Computed values

Task: estimate the r2SCAN+rVV10 result for the As2 Ba2 S5 (100) surface (Pca2₁) (terminated by S (out of AsS) over As (out of AsS) and S, from the bulk band edges).
Answer: electron affinity χ 4.03 eV

Task: estimate the HSE06 result for the (01-12) surface of GaCr3HfSe8 (R3m) (ending in 3 Se over Cr2Se, from the bulk band edges).
Answer: electron affinity χ 5.11 eV